With DFT-PBE, we obtain for CdSSe$_2$TeZn$_3$ (Pmm2) an energy of mixing from Cd4Se2STe and Zn4Se2STe in the Pmm2 structure of -0.689 meV/atom.